| compound | space group | functional | net spin moment [Bohr magnetons per atom] |
|---|---|---|---|
| trigonal TiWCrC₃ | No. 156 | GGA-PBEsol | 0.28 |
| Co4SiGe | Imma | r²SCAN | 0.67 |